Q: What does r2SCAN meta-GGA give for Ta-site Ti (Ti(Ta)) in TaAl2 [Pnma, no. 62] (on 1 of 8 sublattice sites)?
A: The cell parameter a is 5.656 Å, the b is 3.836 Å, the lattice constant c is 8.839 Å, the mean dopant–neighbour distance over the 12 closest atoms is 2.835 Å and the per-atom volume change ΔV/V_0 is -0.128 %.

Task: estimate the r2SCAN meta-GGA result for chalcopyrite zinc silicon arsenide.
Answer: cell parameter a 5.606 Å and lattice constant c 10.92 Å
Experiment gives ZnSiAs2 (I-42d) a = 5.611 Å (chalcopyrite, 298 K).

Task: estimate the r2SCAN meta-GGA result for Bi substituting for Ir in CaIrO3 [Cmcm] (1 in 6).
Answer: cell parameter a 3.193 Å, b 9.915 Å, lattice constant c 7.363 Å, mean dopant–neighbour distance over the 6 closest atoms 2.147 Å and per-atom volume change ΔV/V_0 3.517 %

Q: What does r2SCAN meta-GGA give for Al4AsSb3 [P3m1, no. 156]?
A: The cell parameter a is 4.269 Å and the lattice constant c is 14.08 Å.

Q: What does r2SCAN meta-GGA give for Ti2TaNb3 [P-1]?
A: The cell parameter a is 5.390 Å, the b is 5.733 Å, the lattice constant c is 7.325 Å, the mass per unit volume is 8.690 g/cc, the mean nearest-neighbor separation is 2.788 Å and the minimum atomic pair distance r_min is 2.749 Å.

Q: What does r2SCAN meta-GGA give for MnCu6Ga [Amm2, no. 38]?
A: The cell parameter a is 4.238 Å, the b is 5.146 Å and the lattice constant c is 8.975 Å.

Task: estimate the r2SCAN meta-GGA result for Sr substituting for Ca (site 1 of 2) in Ca4SnTe5 [I4/mmm] (12.5% Sr).
Answer: cell parameter a 4.536 Å, lattice constant c 32.24 Å, mean dopant–neighbour distance over the 6 closest atoms 3.240 Å and per-atom volume change ΔV/V_0 1.462 %

Q: What does r2SCAN meta-GGA give for Cd7S6Se [P1, no. 1]?
A: The cell parameter a is 4.182 Å, the b is 9.344 Å and the lattice constant c is 10.24 Å.

Q: What does r2SCAN meta-GGA give for P-site Si (Si(P)) (site 1 of 2) in Ga5P2AsSb2 [C2, no. 5] (on 1 of 6 sublattice sites)?
A: The cell parameter a is 5.742 Å, the b is 29.20 Å, the lattice constant c is 4.076 Å, the mean dopant–neighbour distance over the 4 closest atoms is 2.409 Å and the per-atom volume change ΔV/V_0 is 0.395 %.

Q: What does DFT (PBEsol) give for NaAgF2 [R-3m, no. 166]?
A: The cell parameter a is 3.259 Å, the lattice constant c is 19.64 Å, the mass per unit volume is 4.656 g/cc, the mean nearest-neighbor separation is 2.088 Å and the minimum atomic pair distance r_min is 2.033 Å.

Q: What does r2SCAN meta-GGA give for Zn4S3Se [Cm]?
A: The cell parameter a is 26.12 Å, the b is 3.857 Å and the lattice constant c is 6.681 Å.

Task: estimate the r2SCAN meta-GGA result for Ca4GaP [P4/mmm, no. 123].
Answer: cell parameter a 5.040 Å and lattice constant c 7.032 Å

Q: What does r2SCAN meta-GGA give for Ru4Al3B2 [P4/mmm]?
A: The cell parameter a is 8.483 Å and the lattice constant c is 2.929 Å.

Task: estimate the r2SCAN meta-GGA result for Ag3SO4F [P-43m, no. 215].
Answer: cell parameter a 4.995 Å

Task: estimate the DFT (PBEsol) result for TbFe4Al8 [I4/mmm, no. 139].
Answer: cell parameter a 8.613 Å and lattice constant c 4.960 Å

Q: What does r2SCAN meta-GGA give for Ba-site Sr (Sr(Ba)) in BaZn2GeSi [I4mm, no. 107] (on 1 of 5 sublattice sites)?
A: The cell parameter a is 4.489 Å, the lattice constant c is 10.29 Å, the mean dopant–neighbour distance over the 18 closest atoms is 3.449 Å and the per-atom volume change ΔV/V_0 is -1.241 %.

Q: What does r2SCAN meta-GGA give for Pd-site Au (Au(Pd)) in LuPd2Si2 [I4/mmm, no. 139] (on 1 of 10 sublattice sites)?
A: The cell parameter a is 4.085 Å, the lattice constant c is 9.975 Å, the mean dopant–neighbour distance over the 4 closest atoms is 2.509 Å and the per-atom volume change ΔV/V_0 is 0.738 %.

Task: estimate the r2SCAN meta-GGA result for Cd substituting for Ga (site 2 of 3) in In4Ga3AlSb8 [Cm] (1 in 6).
Answer: cell parameter a 29.67 Å, b 4.496 Å, lattice constant c 7.784 Å, mean dopant–neighbour distance over the 4 closest atoms 2.788 Å and per-atom volume change ΔV/V_0 0.741 %

Task: estimate the DFT (PBEsol) result for Br substituting for F in CsInF3 [R-3] (1 in 18).
Answer: cell parameter a 6.687 Å, lattice constant c 16.40 Å, average distance from the dopant atom to the nearest neighboring atom 2.634 Å and per-atom volume change ΔV/V_0 4.842 %

Task: estimate the r2SCAN meta-GGA result for GaAl6N3P4 [R3m, no. 160].
Answer: cell parameter a 3.544 Å and lattice constant c 61.78 Å

Task: estimate the r2SCAN meta-GGA result for Se substituting for Br in Rb2PdI2Br4 [I4/mmm] (1 in 16).
Answer: cell parameter a 8.347 Å, lattice constant c 9.003 Å, average distance from the dopant atom to the nearest neighboring atom 2.438 Å and per-atom volume change ΔV/V_0 -0.558 %

Q: What does r2SCAN meta-GGA give for HfCo3Al2 [P-3m1]?
A: The cell parameter a is 4.166 Å and the lattice constant c is 10.25 Å.

Task: estimate the DFT (PBEsol) result for Gd4Nb4PO15 [P1, no. 1].
Answer: cell parameter a 6.686 Å, b 6.981 Å and lattice constant c 7.176 Å

Task: estimate the r2SCAN meta-GGA result for Ba-site La (La(Ba)) (10-fold site) in barium iridate [C2/c, no. 15] (on 1 of 6 sublattice sites).
Answer: cell parameter a 5.712 Å, b 9.894 Å, lattice constant c 14.39 Å, mean dopant–neighbour distance over the 10 closest atoms 2.721 Å and per-atom volume change ΔV/V_0 -0.843 %